First-principles data

pristine m-HfO₂(001), ordered monolayer of the carboxylic acid C9H18O2 (R-COOH → RCOO* + H*, R = octyl, H* on a surface anion); r2SCAN+rVV10 on rev-vdW-DF2 geometries (remark: not checked against measurements; a small difference, which magnifies errors; at one density or more, includes a rearrangement of the surface); ΔE per added molecule (2.53 → 3.79 molecules/nm², ΔE < 0 favorable) -2.7 eV
clean Cu₂O(111) surface, ordered monolayer of the phosphonic acid C6H2F5O3P (R-PO(OH)2 → RPO3H* + H*, R = pentafluorophenyl, H* on a surface anion); optB88-vdW on rev-vdW-DF2 geometries (remark: not checked against measurements; a non-stoichiometric surface may be more stable; a small difference, which magnifies errors; at one density or more, includes a rearrangement of the surface; at one density or more, a proton has passed between the heads, so the equation gives their average form); ΔE per added molecule (2.15 → 3.23 molecules/nm², ΔE < 0 favorable) -3.4 eV
clean (111) surface of copper, inhibitor layer of phenylphosphonic acid (bound by PhPO3H2 → PC6H6O3* + ½ H2), supercell area of 1.48 nm²; rev-vdW-DF2//r2SCAN+rVV10 (remark: r2SCAN+rVV10 missed its lab check on layers' densities and losses); reaction energy per additional molecule on increasing the coverage from 0 to 0.7 nm⁻² -1.18 eV; reaction energy per additional molecule on increasing the coverage from 0.7 to 1.3 nm⁻² -1.34 eV; reaction energy per additional molecule on increasing the coverage from 1.3 to 2 nm⁻² -1.61 eV; reaction energy per additional molecule on increasing the coverage from 2 to 2.7 nm⁻² -1.53 eV; reaction energy per additional molecule on increasing the coverage from 2.7 to 3.4 nm⁻² -1.55 eV; reaction energy per additional molecule on increasing the coverage from 3.4 to 4 nm⁻² -1.51 eV
pristine (111) facet of Pt, ordered monolayer of the thiol C18H38S (R-SH → RS* + ½ H2, R = octadecyl); rev-vdW-DF2 (remark: not checked against measurements; a small difference, which magnifies errors); ΔE per added molecule (3.75 → 4.28 molecules/nm², ΔE < 0 favorable) -2.3 eV; ΔE per added molecule (4.28 → 5.00 molecules/nm², ΔE < 0 favorable) -1.6 eV
pristine m-WO₃(001), ordered monolayer of the phosphonic acid C8H19O3P (R-PO(OH)2 → RPO3H* + H*, R = octyl, H* on a surface anion); rev-vdW-DF2 (remark: not checked against measurements; a small difference, which magnifies errors; at one density or more, protons moved, so the layer isn't quite the equation's product); ΔE per added molecule (1.84 → 3.69 molecules/nm², ΔE < 0 favorable) -2.4 eV
pristine (0001) facet of Co, ordered monolayer of the sulfonic acid C12H26O3S (R-SO3H → RSO3* + ½ H2, R = dodecyl); BEEF-vdW on rev-vdW-DF2 geometries (remark: not checked against measurements; a small difference, which magnifies errors); ΔE per added molecule (3.17 → 3.81 molecules/nm², ΔE < 0 favorable) 0.2 eV; ΔE per added molecule (3.81 → 4.76 molecules/nm², ΔE < 0 favorable) -1.6 eV
bare Ru(0001), ordered monolayer of the alkyne C20H38 (R-C≡CH → RCC* + ½ H2, R = octadecyl); rev-vdW-DF2 (remark: not checked against measurements; a small difference, which magnifies errors); ΔE per added molecule (3.97 → 4.54 molecules/nm², ΔE < 0 favorable) -3.1 eV; ΔE per added molecule (4.54 → 5.29 molecules/nm², ΔE < 0 favorable) -3.3 eV
amorphous Al2O3 with 7.2 OH per nm², inhibitor layer of ethanol (bound by EtOH + OH* → C2H5O* + H2O), 1.11 nm² cell; optB88-vdW//r2SCAN+rVV10 (remark: r2SCAN+rVV10 missed its lab check on layers' densities and losses; one patch of a glass that a learned potential made; the slab has a lower form); reaction energy per additional molecule on increasing the coverage from 5.4 to 6.3 nm⁻² 0.33 eV
amorphous Si₃N₄ film surface with NH₂ and NH site densities of 4.3 and 4.3 nm⁻², respectively, inhibitor layer of acetylacetone (enol) (bound by Hacac + NH2* → C5H7O2* + NH3), supercell area of 1.16 nm²; HSE06-D3(BJ)//r2SCAN+rVV10 (remark: r2SCAN+rVV10 missed its lab check on layers' densities and losses; one patch of a glass that a learned potential made; the slab has a lower form; this layer may not form); reaction energy per additional molecule on increasing the coverage from 0 to 0.9 nm⁻² -0.50 eV; reaction energy per additional molecule on increasing the coverage from 0.9 to 1.7 nm⁻² -0.34 eV; reaction energy per additional molecule on increasing the coverage from 1.7 to 2.6 nm⁻² -0.48 eV; reaction energy per additional molecule on increasing the coverage from 2.6 to 3.4 nm⁻² 0.11 eV; reaction energy per additional molecule on increasing the coverage from 3.4 to 4.3 nm⁻² 2.02 eV
pristine (110) facet of Ta, ordered monolayer of the phosphonic acid C6H7O3P (R-PO(OH)2 → RPO3H* + ½ H2, R = phenyl); optB88-vdW on rev-vdW-DF2 geometries (remark: not checked against measurements; a small difference, which magnifies errors); ΔE per added molecule (3.72 → 4.35 molecules/nm², ΔE < 0 favorable) -3.6 eV
a-SiO₂ slab with 4.1 surface OH per nm², inhibitor layer of butyl(dimethylamino)dimethylsilane (bound by SiMe2(nBu)(NMe2) + H* → SiC6H15* + C2H7N), supercell area of 1.45 nm²; ωB97M-V//r2SCAN+rVV10 (remark: r2SCAN+rVV10 missed its lab check on layers' densities and losses; one patch of a glass that a learned potential made; the slab has a lower form); reaction energy per additional molecule on increasing the coverage from 0 to 0.7 nm⁻² -1.35 eV; reaction energy per additional molecule on increasing the coverage from 0.7 to 1.4 nm⁻² -1.16 eV; reaction energy per additional molecule on increasing the coverage from 1.4 to 2.1 nm⁻² -1.40 eV; reaction energy per additional molecule on increasing the coverage from 2.1 to 2.8 nm⁻² -0.79 eV
clean (110) surface of tungsten, inhibitor layer of methanethiol (bound by MeSH → CH3S* + ½ H2), supercell area of 1.48 nm²; r2SCAN+rVV10 (remark: this method missed its lab check on layers' densities and losses; its electronic state is in doubt); reaction energy per additional molecule on increasing the coverage from 0 to 0.7 nm⁻² -2.57 eV; reaction energy per additional molecule on increasing the coverage from 0.7 to 1.3 nm⁻² -2.56 eV; reaction energy per additional molecule on increasing the coverage from 1.3 to 2 nm⁻² -2.54 eV; reaction energy per additional molecule on increasing the coverage from 2 to 2.7 nm⁻² -2.50 eV; reaction energy per additional molecule on increasing the coverage from 2.7 to 4 nm⁻² -2.42 eV; reaction energy per additional molecule on increasing the coverage from 4 to 4.7 nm⁻² -2.09 eV
clean TiN(100) surface, ordered monolayer of the phosphonic acid C12H27O3P (R-PO(OH)2 → RPO3* + H2, R = dodecyl); optB88-vdW on rev-vdW-DF2 geometries (remark: not checked against measurements; a small difference, which magnifies errors); ΔE per added molecule (3.20 → 3.74 molecules/nm², ΔE < 0 favorable) -2.5 eV; ΔE per added molecule (3.74 → 4.48 molecules/nm², ΔE < 0 favorable) -3.5 eV
bare rutile SnO2(110), ordered monolayer of the thiol C18H38S (R-SH → RS* + H*, R = octadecyl, H* on a surface anion); rev-vdW-DF2 (remark: not checked against measurements; sensitive to the slab's thickness; a small difference, which magnifies errors); ΔE per added molecule (2.33 → 3.11 molecules/nm², ΔE < 0 favorable) -2.8 eV
clean (110) surface of molybdenum, inhibitor layer of butylphosphonic acid (bound by BuPO3H2 → PC4H10O3* + ½ H2), supercell area of 1.54 nm²; r2SCAN+rVV10 (remark: this method missed its lab check on layers' densities and losses); reaction energy per additional molecule on increasing the coverage from 3.9 to 4.6 nm⁻² -3.22 eV; reaction energy per additional molecule on increasing the coverage from 4.6 to 5.2 nm⁻² -2.06 eV; reaction energy per additional molecule on increasing the coverage from 5.2 to 5.9 nm⁻² -1.24 eV
a-TiO₂ slab with 4.1 surface OH per nm², inhibitor layer of trimethoxy(propyl)silane (bound by Si(nPr)(OMe)3 + H* → SiC5H13O2* + CH4O), supercell area of 1.46 nm²; optB88-vdW//r2SCAN+rVV10 (remark: r2SCAN+rVV10 missed its lab check on layers' densities and losses; one patch of a glass that a learned potential made; sensitive to the site); reaction energy per additional molecule on increasing the coverage from 0 to 0.7 nm⁻² -1.29 eV; reaction energy per additional molecule on increasing the coverage from 0.7 to 1.4 nm⁻² -1.11 eV; reaction energy per additional molecule on increasing the coverage from 1.4 to 2 nm⁻² -0.79 eV; reaction energy per additional molecule on increasing the coverage from 2 to 2.7 nm⁻² -0.49 eV
bare wurtzite ZnO(10-10), ordered monolayer of the phosphonic acid C12H27O3P (R-PO(OH)2 → RPO3H* + H*, R = dodecyl, H* on a surface anion); r2SCAN+rVV10 on rev-vdW-DF2 geometries (remark: not checked against measurements; a small difference, which magnifies errors; at one density or more, a proton has passed between the heads, so the equation gives their average form; at one density or more, protons moved, so the layer isn't quite the equation's product); ΔE per added molecule (2.98 → 3.98 molecules/nm², ΔE < 0 favorable) -3.3 eV
hydroxylated hexagonal La₂O₃(0001) (10.0 OH/nm²), inhibitor layer of butanethiol (bound by BuSH + OH* → C4H9S* + H2O), supercell area of 1.20 nm²; optB88-vdW//r2SCAN+rVV10 (remark: r2SCAN+rVV10 missed its lab check on layers' densities and losses; the slab has a lower form); reaction energy per additional molecule on increasing the coverage from 5 to 5.8 nm⁻² 0.05 eV; reaction energy per additional molecule on increasing the coverage from 5.8 to 6.7 nm⁻² 1.17 eV
disordered RuO₂ layer on Ru(0001), with 3.8 OH per nm² (a model of ruthenium's native oxide), inhibitor layer of butanethiol (bound by BuSH + OH* → C4H9S* + H2O), supercell area of 1.57 nm²; rev-vdW-DF2//r2SCAN+rVV10 (remark: r2SCAN+rVV10 missed its lab check on layers' densities and losses; its electronic state is in doubt; one patch of a glass that a learned potential made; sensitive to the site); reaction energy per additional molecule on increasing the coverage from 0 to 0.6 nm⁻² -1.51 eV; reaction energy per additional molecule on increasing the coverage from 0.6 to 1.3 nm⁻² -1.42 eV; reaction energy per additional molecule on increasing the coverage from 1.3 to 1.9 nm⁻² -1.33 eV; reaction energy per additional molecule on increasing the coverage from 1.9 to 2.5 nm⁻² -0.94 eV; reaction energy per additional molecule on increasing the coverage from 2.5 to 3.2 nm⁻² -1.19 eV; reaction energy per additional molecule on increasing the coverage from 3.2 to 3.8 nm⁻² -0.89 eV
amorphous MoO₃ with 4.1 × 10¹⁴ OH/cm² (model of Mo native oxide), inhibitor layer of pyridine (bound by pyridine → C5H4N* + H*), supercell area of 1.46 nm²; HSE06-D3(BJ)//r2SCAN+rVV10 (remark: r2SCAN+rVV10 missed its lab check on layers' densities and losses; its electronic state is in doubt; one patch of a glass that a learned potential made; sensitive to the site; some protons have moved; this layer may not form); reaction energy per additional molecule on increasing the coverage from 0 to 0.7 nm⁻² -2.21 eV; reaction energy per additional molecule on increasing the coverage from 0.7 to 1.4 nm⁻² -1.64 eV